Calculated properties

| Compound | Symmetry | Case | Functional | E_vac − E_F [eV] |
|---|---|---|---|---|
| NiRu3Al4 | Pmmm | (001) surface, ending in Ru over Al | r²SCAN | 4.80 |